DFT results

| compound | space group | method | remark | harmonic mean of the directional hole effective masses [m_0] |
|---|---|---|---|---|
| K4ZnP2 | C2221 | RPBE | doubtful | 4.644 |
| KLiNbSe6Ta | R3 | PBEsol | - | 0.696 |